DFT results

1. antipolar Pbca phase of Hf0.5Zr0.5O2 with Ba substituted on 6.25% of the cation sites and 3.12% of the O sites vacant for charge compensation, clamped to the polar phase's (001) plane at 0% biaxial strain, in its own lowest orientation, one quasi-random Hf15Zr15Ba2O62 cell: r2SCAN+rVV10 effective coordination number (ECN) of Ba 7.2, average bond length of Ba 2.637 Å, effective coordination number (ECN) of Hf 6.6, average bond length of Hf 2.128 Å, effective coordination number (ECN) of Zr 6.5, average bond length of Zr 2.144 Å